{"formula": "WReS2Te2", "sg": "P-6m2, hexagonal", "xc": "rev-vdW-DF2", "energy of formation [eV per atom]": -0.3}
{"formula": "epsilon-TiH2", "sg": "I4/mmm, tetragonal", "case": "+1.6% biaxial strain in (001), no Poisson relaxation", "xc": "PET-OMAD-S (machine-learned potential)", "energy relative to the unstrained cell [meV/atom]": 3.290, "mean in-plane stress, positive in tension [GPa]": 4.648}
{"formula": "ordered ZrSnS3.5Se0.5", "sg": "P3m1, trigonal", "case": "at 0.5 GPa", "xc": "DFT-PBE", "mean electron mass [electron masses]": 0.60}
{"formula": "cubic SrTiO3", "sg": "Pm-3m, cubic", "xc": "WC", "energy of formation [eV per atom]": -3.3, "experimental value": "formation enthalpy = -400.9 kcal/mol (298 K)"}
{"formula": "Ga2AlPAs2", "sg": "Cm, monoclinic", "case": "(001)-plane biaxial strain: -1%", "xc": "DFT-PBE", "mean electron mass [electron masses]": 0.36}
{"formula": "Ho5Eu3MnGa3", "sg": "P6_3mc, hexagonal", "xc": "PBE+U", "volume [Å³ per atom]": 27}
{"formula": "Cd2PbGeO6", "sg": "R3", "xc": "DFT-PBEsol", "calculated band gap [eV]": 0.0}
{"formula": "Ta2W2Ge3Si5", "sg": "Pm", "case": "+1.2% uniaxial strain along [001]", "xc": "DFT (r2SCAN)", "lattice constant a [Å]": 4.654, "lattice constant b [Å]": 4.638, "lattice constant c [Å]": 8.156, "density [g/cm³]": 10.26, "mean distance to the nearest neighbour [Å]": 2.665, "shortest distance from Ge to its first shell of neighbours [Å]": 2.669}